Task: estimate the r2SCAN+rVV10 result for Mg/W co-substituted Hf0.5Zr0.5O2 (monoclinic, P21/c) with cation fractions of 6.25% and 6.25%, respectively (0 GPa, Hf14Zr14Mg2W2O64 quasirandom supercell, single configuration) (remark: not checked against measurements).
Answer: shortest pseudocubic lattice parameter 5.095 Å, intermediate axis length of the pseudocubic unit cell 5.180 Å and max(apc, bpc, cpc) 5.262 Å

Q: What does TASK on r2SCAN geometries give for GaAs (F-43m) with Ti on 3.12% of the Ga sites (6.9×10²⁰ cm⁻³) (periodic array of neutral dopants, at the undoped r2SCAN lattice, site symmetry -42m, no spin-orbit coupling) (remark: not checked against measurements; another form is close in energy, and other methods may prefer it)?
A: The band centre of the majority-spin Ti d states in the conduction band above the VBM is 2.04 eV, the lower edge of the majority-spin Ti d band in the conduction band relative to the VBM is 1.66 eV, the majority-spin Ti d band top in the conduction band, referenced to the valence band maximum is 2.32 eV, the electron filling of the spin-majority Ti d-derived level in the conduction band is 0.0 % and the Ti weight of the majority-spin Ti d level in the conduction band is 63 %.

Q: What does DFT-r2SCAN give for an O atom (bonded to 2 Ga and 1 Zn; 2.78 Å from the defect) (the lower in shift of 2 such) at interstitial H (charge +1; as a hydroxyl; nearest metals Ga at 2.3 Å, Ga at 2.4 Å, Zn at 2.5 Å, Zn at 2.9 Å and Ga at 3.1 Å) in amorphous In-Ga-Zn oxide (In:Ga:Zn = 1:3:2) (remark: not checked against measurements; a learned potential made the glass; includes a lasting rearrangement of the glass; without the cell's charged background, about 0.2 eV higher per unit of positive charge; with the core hole its sign may differ)?
A: The O 1s BE shift (initial state only) vs. mean O BE of the defect-free film is 0.14 eV and the O 1s BE shift (initial state only, same atom, defective minus pristine) is 0.10 eV.

Task: estimate the LAK on r2SCAN geometries result for an O atom (bonded to 1 In and 2 Zn; 1.67 Å from the defect) at interstitial H (charge -1; as a hydroxyl; nearest metals Zn at 2.4 Å, Zn at 2.5 Å, Zn at 2.6 Å, Zn at 2.7 Å and In at 2.8 Å) in amorphous InGaZnO_x (In/Ga/Zn molar ratio 1/1/2) (remark: such values missed their lab check; a learned potential made the glass; it may ionize in a larger cell; metals trap two of the electrons, and in HSE06 such forms are almost never as stable as charge +1).
Answer: electric quadrupole coupling constant C_Q of the O-17 nucleus 2.98 MHz

Task: estimate the DFT-HSE06 result for a F-on-O substitution paired with a Sc-on-Mg substitution in B1 MgO (energetically preferred configuration in each charge state) (remark: the spin is unsure; the supercell may bias an open shell's anisotropy; not checked against measurements).
Answer: hydrostatic strain-induced shift in formation energy for charge state q = 0 at ΔV/V = -1.5% 209 meV, hydrostatic strain-induced shift in formation energy for charge state q = 0 at ΔV/V = +1.5% -206 meV, change in defect formation energy at -2% biaxial strain in the (001) plane, most favorable orientation, charge state 0 333 meV, change in defect formation energy at +2% biaxial strain in the (001) plane, most favorable orientation, charge state 0 -461 meV, formation energy at -1% strain under [110] uniaxial stress relative to the unstrained crystal, charge state 0, energetically most favourable orientation 49 meV and formation energy at +1% strain under [110] uniaxial stress relative to the unstrained crystal, charge state 0, energetically most favourable orientation -143 meV

Q: What does rev-vdW-DF2 give for the reaction CH3OH* → CH3O* + H* on Rh(111) precovered with 1.9 (EtCp) per nm² (1.57 nm² cell) (remark: this method missed its lab check on clean surfaces' barriers; any barrier to entering the layer is left out)?
A: The saddle-point energy with respect to the gaseous reactant is 0.15 eV.

Task: estimate the binary-encounter-Bethe (BEB) theory on G0W0 levels//ωB97X-D3(BJ) result for gaseous OtBu (name: tert-butoxyl radical) (remark: not checked against measurements).
Answer: total electron impact ionisation cross-section at 12 eV 0.139 Å², total electron impact ionisation cross-section at 15 eV 0.996 Å², total electron impact ionisation cross-section at 20 eV 3.77 Å², total electron impact ionisation cross-section at 30 eV 8.08 Å², total electron impact ionisation cross-section at 50 eV 11.8 Å² and total electron impact ionisation cross-section at 70 eV 12.8 Å²

Q: What does DD-PBE0 on HSE06 geometries give for a Ca-on-Ga substitution in wurtzite GaN (charge 0, spin 1/2, about Cs symmetry, nucleus: Ga with 4 N at 1.94 to 1.96 Å, 3.4 Å from the atom with the most spin, mean of 2 alike)?
A: The atomic spin population (Voronoi partitioning) is -0.002 electrons.

Task: estimate the r2SCAN + T-matrix and Boltzmann transport result for Mg on In's site in ZnInGaO4 in R3m (ordered model, charge +1, no free-carrier scattering, 1e20 defects/cm³) (remark: this method missed its lab check on dopants that give free carriers; the defect's scattering is probably a little low; the real, disordered material conducts heat much less well).
Answer: mean phonon scattering rate at 0.5 THz due solely to defect-induced IFC changes 0.058 ns⁻¹

Task: estimate the rev-vdW-DF2 result for the reaction Rh(Me-amd)(CO)* → Rh(Me-amd)* + CO* on Si-terminated MnP-type RhSi(011) (axes b < a < c) precovered with 15.2 Si per nm² (1.58 nm² cell, Me-amd: N,N'-dimethylacetamidinate) (remark: this method missed its lab check on clean surfaces' barriers; the barrier may be far too high, as the path may not begin at the reactant's lowest pose; the surface itself rearranges).
Answer: ΔΔE_TS (covered − clean, each vs. gas phase) -1.01 eV

Task: estimate the DD-PBE0 on HSE06 geometries result for C on O's site next to Sn on Hf's site in monoclinic HfO2 in P21/c (charge -1, spin 1/2, on the O site with 4 Hf at a mean 2.20 Å, about C1 symmetry, nucleus: Hf with 6 O at 2.03 to 2.28 Å and 1 C at 2.24 Å, 2.24 Å from the atom with the most spin) (remark: this charge is never the stable one).
Answer: atomic spin population (Voronoi partitioning) 0.034 electrons

Task: estimate the DFT-HSE06 result for a vacant Si site near the interface between a SiO2 overlayer and Si0.75Ge0.25(001) constrained to the in-plane lattice of Si (5.0 Å from interface 1 on the Si0.75Ge0.25 side, at a site with 1 Ge and 3 Si nearest neighbours) (remark: one site in one model; a nearby site is lower; a lower state of another sort isn't counted; not converged with the cell's size; this method missed its lab check).
Answer: (0/-1) charge transition level above the a-SiO2 VBM 3.97 eV and trap level (0/-1) below EC of a-SiO2 3.50 eV

Task: estimate the TASK on r2SCAN geometries result for α-Ga2O3 (R-3c) with Ta on 3.12% of the Ga sites (1.3×10²¹ cm⁻³) (periodic array of neutral dopants, at the undoped r2SCAN lattice, site symmetry 1, no spin-orbit coupling) (remark: not checked against measurements; another form is close in energy, and other methods may prefer it; dopant states pin the Fermi level, so the carrier count is an estimate).
Answer: band centre of the lowest spin-majority Ta d band within the conduction band, measured from the valence band maximum 4.81 eV, bottom of the lowest majority-spin Ta d level in the conduction band, above the valence band edge 4.80 eV, upper band edge of the lowest majority-channel Ta d state in the conduction band relative to the VBM 4.82 eV, occupation of the lowest majority-spin Ta d state in the CB 100 % and localization on Ta of the lowest majority-spin Ta d level in the CB 77 %

Q: What does DFT (LDA) give for perovskite BaZrO3 with 1 Zr replaced by In and 1 O by F in a supercell of 8 formula units (lowest-energy ordering sampled, stress-free Pm structure, pseudocubic axes labeled so that a ≤ b ≤ c) (remark: not checked against measurements; includes local shifts around the defects)?
A: The average polar shift of Zr in the a direction is 0.001 Å, the mean Zr polar displacement along the b axis is 0.020 Å and the average polar shift of Zr in the c direction is 0.000 Å.

Q: What does optB88-vdW//rev-vdW-DF2 give for a SiH2Cl2 surface species on the silicon termination of C54-TiSi2(111) with CH3CH(CH3)O preadsorbed at an areal density of 4.4 nm⁻² (slab cell with a surface area of 1.36 nm²) (remark: the search may have missed a lower arrangement of the layer; a rough estimate, and no saddle)?
A: The energy required to push the molecule through the adsorbed layer, relative to the gas is 1.04 eV.

Task: estimate the DFT-r2SCAN result for a Re-on-Ti substitution in tetragonal AlN2Ti in I4_1/amd (alloy with ordered site occupancies) (remark: not checked against measurements).
Answer: Re impurity formation energy, referenced to bulk Re and bulk Ti 4.26 eV

Q: What does ωB97M-V//r2SCAN+rVV10 give for the reaction Zr* + 4 F* + 2 pyridine(g) → Zr vacancy + ZrF4(py)2(g) (py = pyridine) at a top Zr atom (originally bonded to 6 F) on a-ZrF4 (1.39 nm² slab cell) (remark: not checked against measurements; one site of one small amorphous model)?
A: The overall energy of reaction per atom etched is 0.81 eV.

Task: estimate the HSE06//r2SCAN+rVV10 result for a rearranged form of amorphous Si3N4 with F and NH, after adsorbing 3.4 HF per nm² (1.16 nm² cell) (remark: a rebuilt layer, which a real surface needn't reach; one patch of a glass that a learned potential made).
Answer: vacuum level offset between the modified and unmodified surfaces (modified minus unmodified), referenced to the bulk-like region of the slab -0.37 eV

Q: What does optB86b-vdW on r2SCAN geometries give for vanadium diffusing by the vacancy mechanism in cubic AlMo3 in Pm-3n (Mo-site substitutional–vacancy pair, vacancy also on the Mo site) (remark: not checked against measurements)?
A: The solute–vacancy binding enthalpy at 0 K (positive when the pair is bound) is -0.02 eV.

Q: What does r2SCAN on r2SCAN+rVV10 geometries give for a surface O atom (bonded to 2 Si, and to La of the adsorbate; 1.7 Å below the adsorbate-free surface's top heavy atom) beside the adsorbed product of the step O-La(C5H5)2* + O3 → O-La(C5H5)(C5H5O3)* (earlier: LaCp3 binds at O-H and loses Cp as CpH) on silanol-terminated SiO2 (α-cristobalite, (101) face) with 4.9 single ≡Si–OH sites per nm² (adsorbate coverage of 0.61 per nm²) (remark: the product may have lower forms)?
A: The atoms-in-molecules (AIM) charge on O in the ground state is -1.63 e and the Bader atomic charge q(O) in the core-hole final state, hole charge counted is -0.92 e.

Task: estimate the r2SCAN ΔSCF on r2SCAN+rVV10 geometries result for a Si atom (bonded to 4 Cl, and to O of the surface) of intact adsorbed SiCl4 on OH-terminated anatase TiO2(001) (4.7 terminal OH nm⁻²) (adsorbate coverage of 0.78 per nm²) (remark: its lab check passed, but had no case like this; the real surface's full reconstruction is left out).
Answer: binding energy Eb of the silicon 2p3/2 level with respect to the vacuum level of the surface without adsorbates (calibrated to one measured line) 108.79 eV

Q: What does rev-vdW-DF2//r2SCAN+rVV10 give for the reaction Cu(Me2amd)* + Cl* → Cu vacancy + CuCl(Me2amd)(g) (Me2amd = N,N'-dimethylacetamidinate) at a top Cu atom (originally bonded to 4 Cl) on CuCl2(001) (1.67 nm² cell) (remark: not checked against measurements; a ligand is more a radical than an anion; a lower magnetic state may exist; its electronic state is in doubt)?
A: The energy to desorb the etch product is 1.73 eV.

Q: What does r2SCAN+rVV10 give for Sc_Se in free-standing monolayer 2H-WSe2 (remark: not checked against measurements)?
A: The E_f(q=0) relative to hcp Sc and solid Se is 2.17 eV.

Q: What does DFT-r2SCAN give for an O atom (bonded to 4 Zn; 2.67 Å from the defect) at interstitial H (charge -1; as a hydroxyl; nearest metals Zn at 2.4 Å, Zn at 2.7 Å, Zn at 2.7 Å, In at 2.8 Å and In at 2.9 Å) in amorphous In-Zn oxide (In:Zn = 1:3) (remark: such values missed their lab check; a learned potential made the glass; it may ionize in a larger cell; metals trap two of the electrons, and in HSE06 such forms are almost never as stable as charge +1; includes a lasting rearrangement of the glass)?
A: The electric quadrupole coupling constant C_Q of the O-17 nucleus is -1.85 MHz and the quadrupolar asymmetry parameter ηQ is 0.77.